PET-OMAD-S (machine-learned potential) run on Hf2TaNb3W2Si4 [Pm] finished: E_f = -0.55 eV atom⁻¹